Computed values

MACE-MPA-0 (machine-learned potential) gives Pb2SbPO6 in Fm-3m, #225 an elastic constant C11 of 197.8 GPa, an elastic constant C12 of 114.7 GPa and an elastic constant C44 of -66.05 GPa.